| Crystal | Space group | Theory | Result |
|---|---|---|---|
| C20H28Br2N8 | P-1 | r²SCAN+rVV10 | bromine electric field gradient (V_zz) 69.4 ×10²¹ V/m²; η_Q(Br) 0.06; magnitude of the Br quadrupole coupling constant 518 MHz; highest pure quadrupole resonance frequency of bromine 259 MHz |
| RhF₄ | P2₁/c | r²SCAN+rVV10 | E_f -1.63 eV/atom |